* ordered Cd0.25Hg0.75Te in Amm2, #38, +3.6% shear deformation between [001] and [100]: PBEsol lowest ω_opt(Γ) (< 0 if imaginary) 18.85 cm^-1
* K2Na2OSe in P4mm, #99, (100) biaxial strain, ε∥ = +1.6%, ε⊥ = 0: r2SCAN lowest ω_opt(Γ) (< 0 if imaginary) -47.94 cm^-1, direction-averaged optical dielectric constant 3.387, zero-frequency electronic refractive index (directional average) 1.840
* WAl5 in R32, +1.2% uniaxial strain along [1-100]: EAM (force field) (remark: doubtful: it relaxed to a cell whose proportions differ from the given one's by over 8%) lowest ω_opt(Γ) (< 0 if imaginary) 67.02 cm^-1
* Mg2AuGaSe4 in I-42m, at 6 GPa: r2SCAN lowest ω_opt(Γ) (< 0 if imaginary) -26.69 cm^-1
* HgS (mercury sulfide) in P63mc, #186: PET-OMat-S (machine-learned potential) lowest ω_opt(Γ) (< 0 if imaginary) 15.04 cm^-1
* YAuGa in P63/mmc, #194: MACE-MPA-0 (machine-learned potential) lowest ω_opt(Γ) (< 0 if imaginary) -46.30 cm^-1
* GeSb3 in R-3m, #166: SOGGA (remark: doubtful: it relaxed to a cell whose proportions differ from the given one's by over 8%) lowest ω_opt(Γ) (< 0 if imaginary) 21.95 cm^-1
* La3AlO in Pm-3m, +1.12% shear strain between [110] and [001]: HSE06 lowest ω_opt(Γ) (< 0 if imaginary) 97.14 cm^-1
* ordered W0.5Mo0.5N in P3m1, #156: PET-MAD-S 1.6 (machine-learned potential) lowest ω_opt(Γ) (< 0 if imaginary) 82.99 cm^-1
* NaGeO6I in P312, #149: PBEsol lowest ω_opt(Γ) (< 0 if imaginary) 146.2 cm^-1
* CoNiCuAl2 in P3m1: HSE06 lowest ω_opt(Γ) (< 0 if imaginary) 162.7 cm^-1
* TaCuGe in P63/mmc, #194, fixed ZrCuGe cell: r2SCAN lowest ω_opt(Γ) (< 0 if imaginary) 78.70 cm^-1